Calculated properties

* Cs4 H1 I1 Te1 [No. 107], (100) face, 14.1-Å-thick slab: DFT (PBEsol) film thickness (nucleus to nucleus) 12.20 Å, closest atom–atom distance 2.865 Å
* cobalt nickel boride (Co3NiB4) [No. 6]: DFT (PBEsol) average DOS within approximately ±0.4 eV of the Fermi level 0.400 states/eV per atom, polycrystalline shear modulus in the Voigt-Reuss-Hill approximation 143.8 GPa, Hill-averaged Young's modulus 374.8 GPa, highest Γ-point phonon frequency of the simulation cell 764.4 1/cm, ΔE_mix vs. Pnma CoB and Pnma NiB -1.725 meV per atom, Hill-averaged Poisson ratio 0.303
* calcium copper silicide (CaCu2Si) [No. 166], (11-20) face, 4.1-Å-thick slab: hybrid DFT (HSE06) (remark: doubtful) theoretical band gap E_g 0.37 eV
* intermetallic ZrMo2Ga4 [No. 139]: DFT (PBEsol) elastic stiffness coefficient c33 320.6 GPa, elastic stiffness coefficient c44 49.52 GPa, highest Γ-point phonon frequency of the simulation cell 307.4 1/cm, Hill-averaged Poisson ratio 0.296, longitudinal wave velocity of the polycrystalline aggregate 5.649 km s⁻¹, shear sound speed (polycrystalline) 3.039 km s⁻¹
* ordered Ga0.875Al0.125As [No. 42], zinc-on-gallium substitution (site 2 of 3), on 1 of 14 sublattice sites: DFT (PBEsol) theoretical largest eigenvalue gap in the neighborhood of the Fermi level 0.599 eV, theoretical HOMO-LUMO gap 0.000 eV
* LiScSi2O6 [C2/c], (001) surface, 7.5 Å film: MACE-MPA-0 (machine-learned potential) γ_surf 1.36 J m-2
* CoPtNi5 [R3m]: OFR2 average DOS within approximately ±0.2 eV of the Fermi level 1.340 states/eV per atom, spin polarisation in the vicinity of the Fermi level -75.47 %, largest single-site spin moment (m_max) 1.779 Bohr magnetons
* germanium carbide [No. 10], neutral germanium vacancy (site 1 of 2), Ge-rich limit, 32-atom supercell: HSE06+D3(BJ) (remark: doubtful: it includes the strain energy of another functional's geometry) energy of formation 3.47 eV
* intermetallic PdNi3 [No. 166], (11-20) face, 5.1-Å-thick slab: DFT (PBEsol) vacuum work function 4.71 eV
* AuAg [Pmma], (001) surface, 10.0 Å film: v2-sregTM average DOS within approximately ±0.2 eV of the Fermi level 0.281 states/eV per atom
* Ti5Si2Bi [Fmmm]: TM average DOS within approximately ±0.4 eV of the Fermi level 1.010 states/eV per atom
* Ag2 Ga1 Ge1 Te4 [No. 82], neutral gallium vacancy, 32-atom supercell, elemental reference states: DFT (r2SCAN) energy of formation 0.13 eV
* intermetallic LuIrAl [No. 189], (10-10) face, 12.0-Å-thick slab: r2SCAN+SOC average DOS within approximately ±0.2 eV of the Fermi level 0.665 states/eV per atom
* rhombohedral molybdenum diboride, zinc-on-molybdenum substitution, on 1 of 8 sublattice sites: r2SCAN+SOC average DOS within approximately ±0.4 eV of the Fermi level 0.226 states/eV per atom
* gadolinium palladium silicide (GdPd2Si3) [No. 191]: SOGGA average DOS within approximately ±0.4 eV of the Fermi level 0.516 states/eV per atom, spin polarisation in the vicinity of the Fermi level -28.15 %, largest single-site spin moment (m_max) 6.742 Bohr magnetons
* Si1 Sn1 Te3 [No. 2], antimony-on-tellurium substitution (site 2 of 3), on 1 of 18 sublattice sites: DFT (PBEsol) (remark: doubtful) substitution energy E_sub 0.87 eV